Calculated properties

Q: What does MACE-MPA-0 (machine-learned potential) give for PdFePtNi (Pmmm)?
A: The mean atomic volume is 13.7 A^3/atom.